Calculated properties

1. BAs (P63/mmc), +1.5% uniaxial strain along [11-20]: vdW-DF ΔE vs. the undeformed cell 3.683 meV per atom, σ_uniaxial (tensile > 0) 3.730 GPa